crystal, symmetry, case, theory, E_vac − E_VBM [eV], experiment
(0 0 1) orthorhombic Cs₃HF₂ surface, "Immm, orthorhombic", 6.4 Å thick film, DFT (PBEsol), 3.58, -
(0 0 1) monoclinic HfSe₂ surface, "P2₁/c, monoclinic", 13.2 Å thick film, HSE06@PBE, 5.79, -
(0 1 0) monoclinic Si₂GeN₄ surface, "P2₁/m, monoclinic", 7.5 Å thick film, DFT (PBE), 5.84, -
K₂SiF₆, -, "(110) thin film, with a thickness of about 12 Å", DFT (LDA), 8.62, -
BNbO4, I41/amd, "(110) surface, 4.4 Å film", DFT (PBE), 7.83, -
monoclinic Hf₂ZrS₆, "C2/m, monoclinic", "2D sheet, 2 ML", RPBE, 6.19, -
(1 1 0) orthorhombic AlB₂P₃ surface, "Cmc2₁, orthorhombic", 5.2 Å thick film, DFT (PBE), 5.47, -
orthorhombic tridymite (SiO₂), "C222₁, orthorhombic", "(1 1 0) slab, 13.0 Å thick film", DFT (r2SCAN), 7.24, SiO2 (amorphous): ionisation energy = 9.4 eV